Simulation summary

Formula & Space group & Functional & Result \\
\hline
Ti$_{3}$V$_{3}$Au$_{2}$ & R32, No. 155 & r²SCAN & maximum sphere-projected spin moment 1.48 μ_B \\
YMn5Si3 & Cmcm & r²SCAN & maximum sphere-projected spin moment 3.28 μ_B; average spin splitting in the highest 1 eV of occupied states 0.023 eV; average spin splitting in the lowest 1 eV of unoccupied states 0.027 eV; maximal spin polarization P of the charge current 11 % \\
Fe2AsS3 & Pm & r²SCAN & maximum sphere-projected spin moment 1.00 μ_B \\
Ba$_{2}$IrO$_{5}$ & Pnma, No. 62 & r²SCAN & maximum sphere-projected spin moment 1.02 μ_B; E(best non-AM order) − E(best AM order) -55 meV per magnetic atom \\
Cm$_{2}$S$_{3}$ & Pnma, No. 62 & r²SCAN & maximum sphere-projected spin moment 6.75 μ_B; E(best non-AM order) − E(best AM order) -3.8 meV per magnetic atom \\
MgMn(SeO$_{4}$)$_{2}$ & I$\bar{4}$m2, No. 119 & r2SCAN+U & maximum sphere-projected spin moment 4.33 μ_B \\
Ti$_{6}$FeRu & I4/mmm, No. 139 & r²SCAN & maximum sphere-projected spin moment 1.08 μ_B \\
CrCoGe & P6$_{3}$/mmc, No. 194 & r²SCAN & maximum sphere-projected spin moment 2.91 μ_B; average spin splitting in the highest 1 eV of occupied states 0.078 eV; average spin splitting in the lowest 1 eV of unoccupied states 0.12 eV; maximal spin polarization P of the charge current 0.0 %; E(best non-AM order) − E(best AM order) 24 meV per magnetic atom \\
Lu$_{2}$MnO$_{2}$Se$_{2}$ & P$\bar{4}$m2, No. 115 & r²SCAN & maximum sphere-projected spin moment 4.18 μ_B \\
monoclinic ULa₂Na₃S₆ & C2/m & r²SCAN & maximum sphere-projected spin moment 2.54 μ_B \\
Ca$_{2}$Fe$_{2}$O$_{7}$ & Imma, No. 74 & r2SCAN+U & maximum sphere-projected spin moment 2.84 μ_B; average spin splitting in the highest 1 eV of occupied states 0.059 eV; average spin splitting in the lowest 1 eV of unoccupied states 0.14 eV; maximal spin polarization P of the charge current 53 %; E(best non-AM order) − E(best AM order) 0.7 meV per magnetic atom \\
Na$_{3}$RuO$_{5}$ & P3$_{1}$21, No. 152 & r²SCAN & maximum sphere-projected spin moment 0.43 μ_B \\
MnPt$_{3}$Al & C2/c, No. 15 & r²SCAN & maximum sphere-projected spin moment 3.90 μ_B \\
Ag2ZnF6 & P21/c & r²SCAN & maximum sphere-projected spin moment 0.52 μ_B; E(best non-AM order) − E(best AM order) -7.3 meV per magnetic atom \\
RbLiPaS3 & Cmcm & r2SCAN+rVV10 & maximum sphere-projected spin moment 0.93 μ_B; E(best non-AM order) − E(best AM order) -1.3 meV per magnetic atom \\
Tl$_{3}$Mn$_{2}$PaS$_{6}$ & C2/m, No. 12 & r²SCAN & maximum sphere-projected spin moment 4.34 μ_B \\